| crystal | space group | system | method | remark | result |
|---|---|---|---|---|---|
| rhombohedral Rh2ZnSn4 | #166 | Ga(Zn) defect, 1 of 4 replaced | r²SCAN | - | density of states within about 0.4 eV of the Fermi level 0.405 states/eV per atom |
| AuIn2 | Fm-3m | - | PBEsol+U | doubtful | density of states within about 0.4 eV of the Fermi level 0.310 states/eV per atom |
| orthorhombic IrCuAl2 | #67 | Pb(Ir) defect, dopant: Pb, 25% | MVS | - | density of states within about 0.4 eV of the Fermi level 0.241 states/eV per atom |
| trigonal Ti2As | #157 | Nb(Ti) defect (12-fold site), 1 of 18 replaced | optB86b-vdW | - | density of states within about 0.4 eV of the Fermi level 0.952 states/eV per atom |
| orthorhombic YIrZn | #63 | Co(Ir) defect, 1 of 12 replaced | HSE06 | - | density of states within about 0.4 eV of the Fermi level 0.393 states/eV per atom |
| rhombohedral Ti8C4NO3 | #166 | neutral N(C) defect (site 2 of 2), 32-atom supercell | r²SCAN | - | density of states within about 0.4 eV of the Fermi level 0.373 states/eV per atom |
| trigonal PdNiCuIn2 | #156 | - | r²SCAN | - | density of states within about 0.4 eV of the Fermi level 0.461 states/eV per atom |
| rhombohedral TaNb5C3 | #146 | neutral Ta(i) defect, 36-atom supercell | TM | doubtful: the average over energy may be far from the value at the Fermi level itself, and can even change the other way | density of states within about 0.4 eV of the Fermi level 0.438 states/eV per atom |
| tetragonal ZrPd2Si2 | #139 | - | HSE06 | - | density of states within about 0.4 eV of the Fermi level 0.392 states/eV per atom |
| tetragonal La2ScRh4P3 | #115 | As(P) defect (8-fold site), 1 of 12 replaced | HSEsol | - | density of states within about 0.4 eV of the Fermi level 0.357 states/eV per atom |
| MnAu5Cu | P4/mmm | - | MS-PBEl | - | density of states within about 0.4 eV of the Fermi level 0.261 states/eV per atom; largest spin moment on one atom 4.312 μB |
| orthorhombic TiTaNbCo9 | #38 | neutral V(Co) defect (next to 8 Co, 2 Nb and 2 Ta), 24-atom supercell | PBEsol | - | density of states within about 0.4 eV of the Fermi level 1.268 states/eV per atom; spin polarisation near the Fermi level -5.67 %; net spin moment of the cell 1.513 μB; largest spin moment on one atom 0.128 μB |